First-principles data

WC run on SrSeO3 (space group #11), (001) surface plane, 12.5 Å thick layer finished: ionization energy = 5.3 eV
PBEsol run on L12 TiAl3 (space group #221), point defect Pb_{Al}, 1/24 substitution finished: average DOS within approximately ±0.4 eV of the Fermi level = 0.586 states/eV per atom
PET-OMat-S (machine-learned potential) run on Sr2RuAlO6 (space group #225), point defect Na_{Sr}, 1/8 substitution (remark: not the ground state) finished: substitutional energy = 3.5 eV
r²SCAN+SOC run on Pt5Cu4 (space group #139), (100) surface plane, 8.1 Å thick layer finished: average DOS within approximately ±0.2 eV of the Fermi level = 0.982 states/eV per atom
r²SCAN run on Zr2VAl3 (space group #166), neutral vanadium on the Al site, 24 atoms per supercell finished: mean outward displacement of first-shell atoms from the defect site = -0.071 angstrom, displacement d_max of the most displaced host atom = 0.172 angstrom
r²SCAN run on SrAg2Si2 (space group #139), point defect Y_{Sr}, 1/5 substitution finished: substitutional energy = -0.5 eV
HSE06 run on Ag2SeO4 (space group Fddd), (001) surface, 9.4 Å film finished: average nearest-neighbor distance ⟨dNN⟩ = 1.855 angstrom, height difference between the highest and lowest nuclei in the film = 8.239 angstrom, shortest interatomic contact = 1.644 angstrom
BEEF-vdW run on Hf4Se (space group I-42d), (100) surface, 16.5 Å film (remark: doubtful: it includes the strain energy of another functional's geometry) finished: E_surf = 1.6 J/m²
PBEsol run on VHfTaC3 (space group #107), (100) surface plane, 4.7 Å thick layer finished: E_vac − EF = 4.1 eV
rev-vdW-DF2 run on PtGaS (space group #4), (001) surface plane, 8.4 Å thick layer (remark: doubtful: it includes the strain energy of another functional's geometry) finished: E_surf = 0.8 J/m²
r²SCAN run on HfV2MoO10 (space group #31), point defect Ti_{V} (site 2 of 2), 1/4 substitution (remark: doubtful: the moment doesn't fit the electron count, so bands are partly filled on this k-mesh) finished: net spin magnetic moment per cell = 0.578 μB, largest atomic spin magnetic moment = 0.156 μB
HSEsol run on ScSe2, (001) slab, about 10 Å thick, with tellurium in place of the outermost selenium finished: theoretical direct band gap = 1.280 eV
HSE06 run on Li3TaNb2Co3Al3 (space group Imm2) finished: θD from the mean sound velocity = 559.1 K
r²SCAN run on Fe2Pd3Ni3 (space group #47), point defect Pt_{Ni} (site 2 of 3), 1/12 substitution finished: lattice parameter along the a axis = 3.690 angstrom, lattice parameter b = 3.734 angstrom, c lattice constant = 7.474 angstrom, mean distance between the dopant and its 12 nearest neighbours = 2.644 angstrom, change in cell volume per atom = 1.401 %
PBEsol+SOC run on CrIr3 (space group #194), (0001) surface plane, 4.3 Å thick layer (remark: doubtful: it includes the strain energy of another functional's geometry) finished: E_surf = 2.8 J/m²
r²SCAN run on MgHgZn2Te4 (space group #156) finished: theoretical largest energy gap near the Fermi level = 0.908 eV, theoretical HOMO-LUMO gap = 0.908 eV
r²SCAN run on Hf3Al2 (space group #136), (100) surface plane, 15.0 Å thick layer finished: E_surf = 2.1 J/m²
vdW-DF-C09 run on perovskite YRuO3, (100) surface plane, 5.8 Å thick layer (remark: doubtful: it includes the strain energy of another functional's geometry) finished: E_surf = 1.9 J/m²
HSE06 run on In3Al2AsSb4 (space group #119) finished: theoretical largest energy gap near the Fermi level = 0.663 eV, theoretical HOMO-LUMO gap = 0.663 eV
LDA run on Sc3ZnAl3Ge2 (space group #189) finished: average DOS within approximately ±0.2 eV of the Fermi level = 0.528 states/eV per atom
SevenNet-l3i5 (machine-learned potential) run on Si15C (space group Cmm2), neutral Cu interstitial, 32-atom cell, Si-rich finished: formation enthalpy = 0.8 eV
HSE06 run on Na2ThF6 (space group #150), neutral point defect v_{F} (12-fold site), 27-atom cell, μi = μi(pure element) (remark: doubtful: it includes the strain energy of another functional's geometry) finished: formation enthalpy = 6.6 eV
HSE06 run on Zr3Cr2N5 (space group #12), (100) surface plane, 17.5 Å thick layer finished: average DOS within approximately ±0.2 eV of the Fermi level = 0.177 states/eV per atom, spin polarization ratio near the Fermi energy = -51.43 %, largest atomic spin magnetic moment = 2.951 μB
MACE-MPA-0+D3(BJ) (machine-learned potential) run on Mg3ZnBi2Sb2N8 (space group P1) (remark: doubtful: it relaxed to a cell whose proportions differ from the given one's by over 8%) finished: isotropic aggregate VS = 2.387 km s⁻¹, θD from the mean sound velocity = 325.1 K
PBEsol run on brookite (TiO2), (010) surface plane, 4.6 Å thick layer finished: ionization energy = 8.1 eV [expt.: TiO2 (phase not stated): ionisation energy 7.3 eV]
r²SCAN run on Y3Ag2In (space group #123) finished: mean atomic volume = 25 Å3/atom
r²SCAN run on Hf2Ta2C3N (space group #47), neutral point defect v_{Hf} (next to 6 C), 32-atom cell, μi = μi(pure element) finished: formation enthalpy = 5.7 eV
v2-sregTM run on In3GaSb2Bi2 (space group #5) finished: average DOS within approximately ±0.4 eV of the Fermi level = 0.064 states/eV per atom
PET-OMAD-S (machine-learned potential) run on BaPd2InAl (space group #129), (100) surface plane, 9.1 Å thick layer finished: E_surf = 0.8 J/m²
LDA run on AuSn (space group #62), (100) surface plane, 17.3 Å thick layer finished: average DOS within approximately ±0.2 eV of the Fermi level = 0.478 states/eV per atom
r²SCAN run on FrInO2 (space group #122), (110) surface plane, 15.7 Å thick layer finished: ionization energy = 4.6 eV
r²SCAN run on Co7NiB8 (space group #6) finished: lattice parameter along the a axis = 5.217 angstrom, lattice parameter b = 3.014 angstrom, c lattice constant = 7.738 angstrom